When NaSrPaZrO6 (P-1) is calculated with r2SCAN, the energy of the self-trapped electron level below the conduction band edge is 1.90 eV, the self-trapping energy of the electron polaron is 0.94 eV and the self-trapping energy E_ST of an electron polaron on a metal or metalloid atom is 0.94 eV.